First-principles data

Compound	Symmetry	Case	Theory	Remark	Result	lab value
Mg₂Ge₂PBi₃	C2, no. 5	-	r²SCAN+rVV10	-	average volume per atom 30.3 Å^3/atom	-
CaAs₂S₄	R3̄m, no. 166	-	HSE06+D3(BJ)	-	E_form -0.74 eV per atom	-
HfTiGe₂C₄	P3m1, no. 156	in the unit cell of HfTiSi₂C₄	r²SCAN+D3(BJ)	-	calculated direct band gap 1.457 eV	-
AGGS	I4̄, no. 82	-	PET-OMAD-S (machine-learned potential)	-	average volume per atom 21.9 Å^3/atom	-
zinc telluride	-	uniaxial ε_[110] = +2.4%, ε⊥ = 0	RS-DDH	-	calculated band gap Eg 1.84 eV	unstrained ZnTe (cubic, F-43m): band gap = 2.2 eV (298 K)
ScRhNiLi intermetallic	F4̄3m, no. 216	-	PET-OMat-S (machine-learned potential)	-	polycrystalline longitudinal sound velocity 4.874 km s⁻¹; aggregate shear-wave velocity VS 2.310 km s⁻¹; elastic Debye temperature θD 319.1 K	-
Ba₂AgAuAs₂ (barium silver gold arsenide)	P6̄m2, no. 187	-	PBEsol	-	calculated band gap Eg 0.00 eV	-
IrRu₂ intermetallic	I4/mmm, no. 139	-	r2SCAN	-	room-temperature resistivity 8.9 μΩ cm	-
Sr₂FeO₂F₂	I4/mmm, no. 139	-	optB88-vdW	-	calculated band gap Eg 0.00 eV	-
Mg₅STe₄	I4̄m2, no. 119	-	r2SCAN	-	reciprocal of the direction-averaged inverse hole effective mass 0.530 mₑ; arithmetic mean of the Voigt and Reuss shear moduli 14.73 GPa; VRH Young's modulus 39.48 GPa; elastic stiffness constant C11 66.81 GPa; elastic stiffness constant C12 24.68 GPa	-
Ta₃Cr₂ intermetallic	R3̄m, no. 166	-	PET-OMat-S (machine-learned potential)	-	E_form 0.02 eV per atom	-
RbK₂ReO₄ (rubidium potassium rhenium oxide)	I4̄, no. 82	+1.6% biaxial strain in (001), no Poisson relaxation	LDA	-	calculated direct band gap 1.968 eV	-
Ir₂Ni intermetallic	Immm, no. 71	-	LAK	-	electronic DOS in a window of about ±0.2 eV centered on the Fermi energy 1.050 states/eV per atom; average electron speed at the Fermi level 3.787 10⁵ m/s	-
SrZn₂GaSi (strontium zinc gallium silicide)	I4mm, no. 107	-	r²SCAN+D4	-	calculated band gap Eg 0.00 eV	-
MoRu₃Al₂ intermetallic	P4/mmm, no. 123	-	SevenNet-l3i5 (machine-learned potential)	-	elastic stiffness constant C44 72.03 GPa; Poisson's ratio from the Hill-averaged bulk and shear moduli 0.346; polycrystalline longitudinal sound velocity 5.441 km s⁻¹; aggregate shear-wave velocity VS 2.641 km s⁻¹; elastic Debye temperature θD 364.1 K	-
aluminum monotelluride	R3m, no. 160	at 2 GPa	rev-vdW-DF2	doubtful	lattice thermal conductivity κL along c at 300 K 3.345 W/(m K)	-
Ru₂Rh intermetallic	P6̄m2, no. 187	-	HSE06	-	minimum optical phonon frequency ω_min at the Γ point (imaginary modes negative) 85.47 cm^-1	-
Ti2ZnGe3	Amm2	-1% biaxial strain in the (100) plane	PBEsol	-	minimum optical phonon frequency ω_min at the Γ point (imaginary modes negative) 95.93 cm^-1	-
Ba₂O₅I	C2, no. 5	in the unit cell of Sr₂O₅I	vdW-DF3-opt1	-	electronic DOS in a window of about ±0.2 eV centered on the Fermi energy 0.417 states/eV per atom	-
yttrium orthoaluminate	Imma, no. 74	-	vdW-DF3-opt1	-	calculated direct band gap 4.374 eV	-
Al₆P₅As	P4̄m2, no. 115	under uniaxial strain of -1.6% in the [001] direction	PET-MAD-S 1.6 (machine-learned potential)	-	average volume per atom 20.8 Å^3/atom	-
In₅N₂PSbAs	Cm, no. 8	-	r2SCAN	-	E_form -0.06 eV per atom	-
Ti₄Cr intermetallic	I4/m, no. 87	in the unit cell of V₄Cr	PBEsol	-	minimum optical phonon frequency ω_min at the Γ point (imaginary modes negative) 109.5 cm^-1	-
InAlGa₂P₂Bi₂	Amm2, no. 38	-	PBEsol	-	polycrystalline longitudinal sound velocity 3.884 km s⁻¹; aggregate shear-wave velocity VS 2.086 km s⁻¹; elastic Debye temperature θD 231.7 K	-
wurtzite AlN	P63mc	-	HSE06+BSE	-	n(589 nm) with excitonic effects 2.211	refractive index = 2.1 (infrared)
MgCdSe2	P-4m2	-	LDA	-	calculated band gap Eg 1.31 eV	-
ZrCo₃B (zirconium cobalt boride)	Pm3̄m, no. 221	in the unit cell of ZrRh₃B	PBEsol	-	electronic DOS in a window of about ±0.2 eV centered on the Fermi energy 0.439 states/eV per atom; maximum atom-resolved spin moment 0.000 μ_B	-
alpha-yttrium dicarbide	-	under uniaxial strain of +1% in the [110] direction	r2SCAN	-	electronic DOS in a window of about ±0.2 eV centered on the Fermi energy 0.247 states/eV per atom; average electron speed at the Fermi level 9.503 10⁵ m/s; strain energy 0.886 meV atom⁻¹; uniaxial tensile stress (negative in compression) 1.991 GPa	-
Mg2PdH4	I4/mmm	-	SCAN	-	electronic DOS in a window of about ±0.2 eV centered on the Fermi energy 0.116 states/eV per atom	-
In2Ga2AsSb3	P-4m2	on the lattice of In2Al2AsSb3	HSEsol	-	calculated direct band gap 0.295 eV	-
CaY₂S₃O	Cm, no. 8	-	PBEsol	-	CBM effective mass 0.97 mₑ	-
CoRu2Cu	P4/mmm	-	v2-sregTM	-	electronic DOS in a window of about ±0.4 eV centered on the Fermi energy 1.227 states/eV per atom; spin polarisation of the electronic states near the Fermi level -10.09 %; maximum atom-resolved spin moment 0.902 μ_B	-